| Compound | Space group | Case | Theory | Remark | Result |
|---|---|---|---|---|---|
| monoclinic HfO2 | P21/c | interstitial H next to interstitial H, net spin 1 μB at charge -1 and 0 μB at charge -2, in a metastable form at charge -1 | r2SCAN + one-dimensional multiphonon theory with HSE06 coupling | one charge is never the lowest (negative U); it has rearranged away from the named sites; the pair isn't bound at some charges; depends on where the coupling is taken; such values missed their lab check badly, and real capture can be far faster | direct multiphonon capture cross-section at 300 K (electron capture at charge -1) 3.7e-20 cm² |
| Ta4N3 | I4/mmm | Ni on Ta's site, an ordered alloy, the lowest of the inequivalent sites | DFT (r2SCAN) | - | Bader charge of Ni -0.09 e; magnetic moment of Ni 0.0 μB; relaxation volume -1.2 Å³; shortest Ni-N distance 2.36 Å; shortest Ni-Ta distance 2.57 Å |